Simulation summary

GeSSe (space group Pmm2) by r²SCAN+D3(BJ) => atomic volume 24.3 Å³/atom